DFT results

We ran r²SCAN on the (20-1) surface of Cu2TiTe3 [C2/m] and found that its NH2 adsorption energy (r2SCAN) is 0.31 eV.